| Formula | Symmetry | Functional | Remark | ΔE_mix vs. Pm Zr4FeNiAs2 and Pm Hf4FeNiAs2 [meV per atom] |
|---|---|---|---|---|
| HfZr7Fe2Ni2As4 | Cm | BEEF-vdW | doubtful: it includes the strain energy of another functional's geometry | -3.819 |